Task: estimate the PBEsol result for a (110) slab of Ca (calcium) (about 10 Å thick, with Ba for the outermost Ca).
Answer: mean distance to the nearest neighbour 3.798 Å, height between the outermost atoms 8.317 Å and distance from a replaced site to the nearest atom of the rest of the film 4.041 Å

Q: What does PBEsol+D3(BJ) give for a neutral Ga-on-P antisite defect in zincblende gallium phosphide (#216) (32-atom cell, P-rich)?
A: The formation energy is 3.41 eV.

Q: What does PBEsol give for tetragonal Be2TeSe (#115)?
A: The static dielectric constant is 8.4.

Task: estimate the LDA result for a nanosheet of AsN (arsenic nitride).
Answer: electron affinity 3.37 eV